Computed values

With r2SCAN+rVV10, we obtain for half-Heusler LiInGe an E_f of -0.32 eV atom⁻¹.